DFT results

| Compound | Space group | Theory | Result |
|---|---|---|---|
| CoPt6Mn5 | Cmmm | PET-OMat-S (machine-learned potential) | lowest zone-center optical phonon frequency (negative if imaginary) 72.70 cm-1 |
| pyrite-type PtN₂ | - | TASK | hole effective mass (harmonic mean over directions) 0.252 m₀ |